| Compound | Space group | Method | Density [g cm⁻³] | Formation energy with respect to competing phases [meV atom⁻¹] | Cohesive energy (E_coh) [eV atom⁻¹] |
|---|---|---|---|---|---|
| CsLaO2 | P-3m1 | r²SCAN+rVV10 | 5.80 | 99 | 5.45 |